Computed values

crystal & symmetry & system & method & remark & result \\
\hline
IrCs$_3$O$_4$ & #139 & rhodium on the iridium site, 1 in every 4 substituted & GGA-PBEsol & - & theoretical E$_{LUMO}$ − E$_{HOMO}$ 0.000 eV \\
Bi$_3$AsTe$_3$(010) surface & #11 & 6.5 Å slab & GGA-PBEsol & - & average nearest-neighbor distance 2.830 Å; geometric slab thickness excluding atomic radii 6.558 Å; shortest interatomic distance d$_{min}$ 2.709 Å \\
Ca6HfSe6S2 & I4/mmm & - & r²SCAN & - & directionally averaged hole effective mass (harmonic mean) 0.591 mₑ; modulus of rigidity (Hill average) 32.70 GPa; isotropic Young's modulus in the Voigt–Reuss–Hill (VRH) scheme 80.01 GPa; ΔH$_{mix}$ relative to Ca$_6$HfS$_8$ (Fm-3m) and Ca$_6$HfSe$_8$ (Fm-3m) 8.328 meV atom⁻¹; Poisson's ratio (Voigt–Reuss–Hill average) 0.224; longitudinal acoustic velocity (polycrystalline average) 4.796 km/s \\
Al$_2$Mg$_2$S$_2$Se$_3$ & - & neutral aluminum-on-magnesium antisite defect in a sheet, 36 atoms/cell & HISS & doubtful & net spin magnetic moment per cell 0.500 Bohr magnetons; largest atomic spin magnetic moment 0.021 Bohr magnetons \\
In$_5$Sr(100) surface & #65 & 7.0 Å slab & r²SCAN & - & average nearest-neighbor distance 3.195 Å; geometric slab thickness excluding atomic radii 5.566 Å; shortest interatomic distance d$_{min}$ 3.079 Å \\
V$_5$Ba$_5$O$_{14}$ & #164 & rhodium on the vanadium site (site 1 of 3), 1 in every 5 substituted & DFT-LDA & - & DOS within ~0.4 eV of E$_F$ 0.336 states/eV per atom; spin polarisation of the electronic states near the Fermi level 42.01 %; net spin magnetic moment per cell 5.115 Bohr magnetons; largest atomic spin magnetic moment 1.714 Bohr magnetons \\
Ge$_{11}$Si & #146 & neutral silicon interstitial, Si-rich case, periodic cell with 48 atoms & HSE & doubtful: it includes the strain energy of another functional's geometry & defect formation energy 4.26 eV \\
pyrite-type GeN2 & Pa-3 & F substituting for N, 3.12% F & HSE & - & theoretical largest spacing between adjacent energy levels near the Fermi level 3.502 eV; theoretical E$_{LUMO}$ − E$_{HOMO}$ 3.502 eV \\
Al$_2$GaAsSb$_2$ & #156 & zinc on the aluminum site (site 1 of 4), 1 in every 16 substituted & HSE & - & theoretical largest spacing between adjacent energy levels near the Fermi level 0.585 eV; theoretical E$_{LUMO}$ − E$_{HOMO}$ 0.000 eV \\
delafossite silver aluminate & #166 & zinc on the aluminum site, 1 in every 7 substituted & r2SCAN+D4 & - & energy of substitution 5.66 eV \\
W$_5$Nb$_4$ & #139 & - & GGA-PBEsol & - & DOS within ~0.2 eV of E$_F$ 0.562 states/eV per atom \\
Pt$_3$Co & #221 & zirconium on the platinum site, 1 in every 24 substituted & GGA-PBEsol & - & DOS within ~0.4 eV of E$_F$ 1.257 states/eV per atom; spin polarisation of the electronic states near the Fermi level -47.42 %; net spin magnetic moment per cell 20.03 Bohr magnetons; largest atomic spin magnetic moment 1.864 Bohr magnetons \\
Nb$_3$Ta$_2$CN$_4$ & #187 & - & rMGGAC & - & DOS within ~0.4 eV of E$_F$ 0.301 states/eV per atom \\
MoWSSe$_3$ & #11 & - & MACE-MPA-0+D3(BJ) (machine-learned potential) & - & formation energy -0.72 eV/atom \\
Co5Se8 & I-4m2 & neutral Se-on-Co antisite (4-fold site), 26-atom cell, Se-rich & PET-OMat-S (machine-learned potential) & - & defect formation energy 0.70 eV \\
LaTeO4F & C2/m & neutral O vacancy (site 3 of 3), 28-atom cell, from the pure elements & MACE-MPA-0 (machine-learned potential) & - & defect formation energy 1.12 eV \\